When AsN3Zn2 (space group Cmc2_1, No. 36) is calculated with r2SCAN meta-GGA, the density is 5.97 g/cm³, the energy above competing phases is 3 meV/atom and the cohesive energy is 3.46 eV/atom.
We ran r2SCAN meta-GGA on InN5Y4 (space group I4/m, No. 87) and found that its density is 6.27 g/cm³, its energy above competing phases is 48 meV/atom and its cohesive energy is 5.82 eV/atom.
We ran r2SCAN+rVV10 on Be(SCN)2 (space group P3m1) and found that its density is 2.05 g/cm³, its energy above competing phases is 429 meV/atom and its cohesive energy is 4.94 eV/atom.
We ran r2SCAN meta-GGA on B2Ge2O7 (space group C2, No. 5) and found that its density is 3.14 g/cm³, its energy above competing phases is 73 meV/atom and its cohesive energy is 5.71 eV/atom.
We ran r2SCAN meta-GGA on Al3O4 (space group C2/c, No. 15) and found that its density is 3.82 g/cm³, its energy above competing phases is 138 meV/atom and its cohesive energy is 6.18 eV/atom.
When Mg3TiSe5 (space group P-3m1) is calculated with r2SCAN+rVV10, the density is 4.52 g/cm³, the energy above competing phases is 61 meV/atom, the cohesive energy is 4.01 eV/atom and the states at Fermi level is 0.10 per eV per atom.
When FeHfNiO5 (space group Pca2_1, No. 29) is calculated with r2SCAN+U, the density is 7.07 g/cm³ and the energy above competing phases is 61 meV/atom.
We ran r2SCAN+U+rVV10 on Co5NiO12 (space group C2/m, No. 12) and found that its density is 5.12 g/cm³ and its energy above competing phases is 193 meV/atom.
When CPt3 (space group C2/m, No. 12) is calculated with r2SCAN meta-GGA, the density is 18.10 g/cm³, the energy above competing phases is 91 meV/atom, the cohesive energy is 6.07 eV/atom and the states at Fermi level is 0.77 per eV per atom.
When C2OsW3 (space group P-6m2, No. 187) is calculated with r2SCAN meta-GGA, the density is 17.70 g/cm³, the energy above competing phases is 60 meV/atom, the cohesive energy is 7.94 eV/atom and the states at Fermi level is 0.31 per eV per atom.
Experiment gives Bi2S3 (Pnma) a density of 6.78 g/cm³ (bismuthinite, natural mineral) and a cohesive energy of 1393.7 kJ/mol (298.15 K, enthalpy of atomisation at 298 K). We ran r2SCAN+rVV10 on bismuthinite (Bi2S3) (space group Pnma, No. 62) and found that its density is 6.37 g/cm³ and its cohesive energy is 3.30 eV/atom.
We ran r2SCAN meta-GGA on AlO4SbSr (space group Pccn, No. 56) and found that its density is 4.54 g/cm³, its energy above competing phases is 84 meV/atom and its cohesive energy is 5.35 eV/atom.
When O7Ru2Tb2 (space group Fd-3m, No. 227) is calculated with r2SCAN+U, the density is 7.94 g/cm³ and the energy above competing phases is -53 meV/atom.
We ran r2SCAN meta-GGA on BaHf5Sn3 (space group P4/mmm, No. 123) and found that its density is 10.05 g/cm³, its energy above competing phases is 151 meV/atom, its cohesive energy is 5.15 eV/atom and its states at Fermi level is 1.13 per eV per atom.
When In7Si (space group R3m, No. 160) is calculated with r2SCAN meta-GGA, the density is 6.84 g/cm³, the cohesive energy is 2.53 eV/atom and the states at Fermi level is 0.46 per eV per atom.
We ran r2SCAN meta-GGA on Mn3CoGe (space group P213) and found that its density is 7.35 g/cm³, its energy above competing phases is 65 meV/atom, its cohesive energy is 3.81 eV/atom and its states at Fermi level is 0.46 per eV per atom.